Relaxed structures from a DFT study of Ru(acac)2(CO)2 adsorbed on Ru(0001) precovered with 4.4 C2H5 per nm²

They can include metastable forms and reference structures, such as a clean host or a free molecule. Learned potentials proposed many of the starting structures, and made any amorphous part.

A slab (C26H49O6Ru101), relaxed in rev-vdW-DF2 with the first 50 atoms held:
182
Lattice="13.5531 0 0 -6.7765 11.7373 0 0 0 30" pbc="T T F"
Ru 0 1.565 6
Ru 2.711 1.565 6
Ru 5.421 1.565 6
Ru 8.132 1.565 6
Ru 10.842 1.565 6
Ru -1.355 3.912 6
Ru 1.355 3.912 6
Ru 4.066 3.912 6
Ru 6.776 3.912 6
Ru 9.487 3.912 6
Ru -2.711 6.26 6
Ru 0 6.26 6
Ru 2.711 6.26 6
Ru 5.421 6.26 6
Ru 8.132 6.26 6
Ru -4.066 8.607 6
Ru -1.355 8.607 6
Ru 1.355 8.607 6
Ru 4.066 8.607 6
Ru 6.776 8.607 6
Ru -5.421 10.955 6
Ru -2.711 10.955 6
Ru 0 10.955 6
Ru 2.711 10.955 6
Ru 5.421 10.955 6
Ru 1.355 0.782 8.138
Ru 4.066 0.782 8.138
Ru 6.776 0.782 8.138
Ru 9.487 0.782 8.138
Ru 12.198 0.782 8.138
Ru 0 3.13 8.138
Ru 2.711 3.13 8.138
Ru 5.421 3.13 8.138
Ru 8.132 3.13 8.138
Ru 10.842 3.13 8.138
Ru -1.355 5.477 8.138
Ru 1.355 5.477 8.138
Ru 4.066 5.477 8.138
Ru 6.776 5.477 8.138
Ru 9.487 5.477 8.138
Ru -2.711 7.825 8.138
Ru 0 7.825 8.138
Ru 2.711 7.825 8.138
Ru 5.421 7.825 8.138
Ru 8.132 7.825 8.138
Ru -4.066 10.172 8.138
Ru -1.355 10.172 8.138
Ru 1.355 10.172 8.138
Ru 4.066 10.172 8.138
Ru 6.776 10.172 8.138
Ru 4.06 3.907 10.245
Ru 8.132 6.254 10.24
Ru -1.354 8.61 10.249
Ru -0.017 1.556 10.272
Ru 2.715 1.578 10.283
Ru 5.416 1.571 10.274
Ru 8.12 1.577 10.286
Ru 10.853 1.556 10.277
Ru -1.358 3.914 10.292
Ru 1.363 3.924 10.281
Ru 6.781 3.913 10.26
Ru 9.469 3.913 10.286
Ru -0.002 6.25 10.261
Ru -2.7 6.252 10.255
Ru 2.695 6.251 10.283
Ru 5.431 6.266 10.274
Ru -4.062 8.604 10.277
Ru 1.348 8.602 10.268
Ru 4.067 8.621 10.264
Ru 6.772 8.599 10.274
Ru -2.713 10.949 10.278
Ru -0.007 10.942 10.289
Ru -5.422 10.963 10.273
Ru 2.722 10.951 10.283
Ru 5.414 10.969 10.265
Ru 12.159 0.745 12.341
Ru 1.344 0.814 12.343
Ru 4.076 0.765 12.348
Ru 6.779 0.766 12.336
Ru 9.506 0.76 12.321
Ru 0.001 3.15 12.348
Ru 5.434 3.151 12.342
Ru 1.312 5.523 12.342
Ru 4.061 5.462 12.331
Ru 9.477 5.526 12.327
Ru -2.666 7.826 12.343
Ru 0.006 7.829 12.316
Ru 2.72 7.83 12.347
Ru 5.434 7.811 12.32
Ru -4.096 10.145 12.344
Ru 1.344 10.155 12.334
Ru 6.754 10.16 12.337
Ru 2.625 3.107 12.376
Ru 8.206 3.118 12.405
Ru 10.811 3.123 12.355
Ru 6.711 5.449 12.383
Ru -1.386 5.514 12.392
Ru 8.103 7.89 12.367
Ru 4.021 10.133 12.42
Ru -1.359 10.236 12.386
C 1.478 2.438 14.096
C 5.498 4.723 14.056
C -2.511 6.241 14.098
C 8.138 9.272 14.074
C -1.401 11.565 14.105
H 4.505 0.591 14.228
H 1.317 1.298 14.25
H 5.335 3.563 14.185
H 4.407 5.112 14.199
H -2.669 7.389 14.222
H 3.041 8.001 14.232
C 3.327 9.128 14.242
H -4.53 10.027 14.201
H 7.235 9.974 14.239
H 6.29 0.507 14.273
H 0.402 2.839 14.252
C 9.311 3.06 14.276
H 10.461 3.217 14.268
H 9.975 5.846 14.262
H 1.325 10.095 14.466
H 9.458 0.921 14.738
H 8.984 3.991 14.772
H 4.269 9.059 14.818
C 2.24 9.822 15.059
C 9.083 1.862 15.192
H 5.655 11.543 15.179
H 9.029 7.735 15.35
H 8.013 1.717 15.404
H 3.251 2.481 15.379
C 2.231 2.893 15.362
H 2.307 3.99 15.39
H -1.601 4.774 15.441
H 7.208 4.772 15.422
C 6.164 5.113 15.385
C -1.734 5.864 15.375
H -0.734 6.321 15.36
C 8.195 8.45 15.37
H -0.686 9.978 15.441
H -2.449 10.146 15.392
C -1.504 10.709 15.385
H 6.158 6.203 15.509
H 7.262 7.889 15.506
H 2.608 10.755 15.503
H 1.854 9.172 15.869
H 9.616 1.981 16.156
H 5.63 4.677 16.249
C 5.972 11.688 16.233
H 1.711 2.561 16.279
H -2.262 6.205 16.286
H -5.238 9.1 16.257
H -1.47 11.34 16.293
H -6.516 11.417 16.292
H 12.618 1.013 16.478
O 3.146 6.561 16.452
C 5.157 10.797 17.128
H 8.579 6.179 17.156
C 3.749 7.207 17.2
O 5.52 9.566 17.16
H 10.66 0.675 17.66
C 4.055 11.347 17.802
O 6.413 7.084 18.096
C 8.636 6.365 18.237
H 1.001 11.058 18.426
H 9.633 6.738 18.499
Ru 4.705 8.175 18.478
C 3.094 10.657 18.556
H 8.478 5.4 18.744
C 7.544 7.321 18.651
H 8.743 0.741 18.912
O 3.109 9.416 18.88
C 1.864 11.392 19.024
C 7.834 8.327 19.587
C 4.131 6.945 19.755
H -4.687 8.385 19.93
O 5.685 9.341 19.881
C 6.937 9.258 20.136
H 1.655 11.141 20.072
O 3.779 6.187 20.552
H -6.296 11.289 20.717
C 7.439 10.281 21.121
H -5.046 10.166 21.337
H 6.865 10.201 22.055

A slab (C14H35Ru100), relaxed in rev-vdW-DF2 with the first 50 atoms held:
149
Lattice="13.5531 0 0 -6.7765 11.7373 0 0 0 30" pbc="T T F"
Ru 0 1.565 6
Ru 2.711 1.565 6
Ru 5.421 1.565 6
Ru 8.132 1.565 6
Ru 10.842 1.565 6
Ru -1.355 3.912 6
Ru 1.355 3.912 6
Ru 4.066 3.912 6
Ru 6.777 3.912 6
Ru 9.487 3.912 6
Ru -2.711 6.26 6
Ru 0 6.26 6
Ru 2.711 6.26 6
Ru 5.421 6.26 6
Ru 8.132 6.26 6
Ru -4.066 8.607 6
Ru -1.355 8.607 6
Ru 1.355 8.607 6
Ru 4.066 8.607 6
Ru 6.776 8.607 6
Ru -5.421 10.955 6
Ru -2.711 10.955 6
Ru 0 10.955 6
Ru 2.711 10.955 6
Ru 5.421 10.955 6
Ru 1.355 0.782 8.138
Ru 4.066 0.782 8.138
Ru 6.777 0.782 8.138
Ru 9.487 0.782 8.138
Ru 12.198 0.782 8.138
Ru 0 3.13 8.138
Ru 2.711 3.13 8.138
Ru 5.421 3.13 8.138
Ru 8.132 3.13 8.138
Ru 10.843 3.13 8.138
Ru -1.355 5.477 8.138
Ru 1.355 5.477 8.138
Ru 4.066 5.477 8.138
Ru 6.777 5.477 8.138
Ru 9.487 5.477 8.138
Ru -2.711 7.825 8.138
Ru 0 7.825 8.138
Ru 2.711 7.825 8.138
Ru 5.421 7.825 8.138
Ru 8.132 7.825 8.138
Ru -4.066 10.172 8.138
Ru -1.355 10.172 8.138
Ru 1.355 10.172 8.138
Ru 4.066 10.172 8.138
Ru 6.777 10.172 8.138
Ru -1.351 8.608 10.243
Ru -0.004 1.56 10.271
Ru 2.703 1.563 10.285
Ru 5.433 1.583 10.269
Ru 8.135 1.569 10.278
Ru 10.852 1.56 10.285
Ru -1.36 3.912 10.256
Ru 1.359 3.935 10.252
Ru 4.084 3.904 10.279
Ru 6.775 3.912 10.273
Ru 9.495 3.917 10.286
Ru -2.706 6.254 10.271
Ru 0.006 6.254 10.275
Ru 2.699 6.276 10.271
Ru 5.435 6.261 10.258
Ru 8.136 6.268 10.27
Ru -4.066 8.607 10.282
Ru 1.352 8.612 10.268
Ru 4.057 8.605 10.278
Ru 6.787 8.607 10.279
Ru -2.707 10.939 10.27
Ru -0.008 10.94 10.255
Ru -5.429 10.967 10.273
Ru 2.691 10.951 10.27
Ru 5.427 10.96 10.285
Ru 4.078 0.775 12.314
Ru 6.785 0.778 12.335
Ru 9.482 0.823 12.322
Ru 2.727 3.144 12.326
Ru 0.006 3.161 12.317
Ru 5.457 3.152 12.333
Ru 8.127 3.159 12.331
Ru 10.828 3.154 12.34
Ru 4.096 5.478 12.337
Ru 6.821 5.454 12.331
Ru 9.459 5.469 12.339
Ru -2.698 7.822 12.343
Ru 0.033 7.814 12.339
Ru 5.444 7.828 12.344
Ru 8.134 7.82 12.33
Ru -4.093 10.15 12.332
Ru 6.783 10.163 12.327
Ru 1.389 0.75 12.392
Ru 12.199 0.804 12.41
Ru 1.365 5.422 12.402
Ru -1.383 5.564 12.38
Ru 2.786 7.76 12.395
Ru -1.343 10.247 12.363
Ru 1.415 10.176 12.385
Ru 4.033 10.203 12.351
C 1.41 4.024 14.059
C -1.492 6.896 14.102
C 4.046 7.099 14.074
C -1.329 11.527 14.109
H 2.269 3.239 14.159
H 0.477 3.344 14.178
H 4.186 5.943 14.186
H 5.166 7.443 14.169
H -2.27 7.77 14.181
H 4.577 0.507 14.274
H 6.336 0.508 14.251
H -0.521 7.461 14.327
H 3.503 10.149 14.297
C 2.372 10.36 14.293
C 1.785 0.605 14.52
H 9.123 0.828 14.639
C 11.959 0.914 14.553
H 10.752 2.781 14.599
H -4.341 10.233 14.598
H 11.242 0.131 14.813
H 2.751 1.067 14.778
H 1.991 9.466 14.812
H 12.918 0.582 14.967
H 1.018 1.252 14.974
H 7.496 10.478 14.979
C -5.058 10.936 15.095
C 11.541 2.237 15.181
C 2.136 11.601 15.153
H -1.169 2.934 15.287
H -2.881 5.714 15.277
H -0.448 9.935 15.33
C 1.523 4.732 15.422
H -1.204 5.176 15.447
C -1.841 6.064 15.351
H -2.221 9.993 15.382
C -1.314 10.612 15.35
H 0.902 5.636 15.473
C 3.528 7.505 15.469
H 1.086 11.655 15.469
H 2.566 5.026 15.59
H 2.44 7.386 15.555
H 3.777 8.554 15.668
H 2.758 11.595 16.067
H 11.097 2.097 16.186
H 1.226 4.062 16.249
H -4.793 10.902 16.171
H -1.738 6.663 16.274
H 4.005 6.899 16.259
H -1.273 11.202 16.284
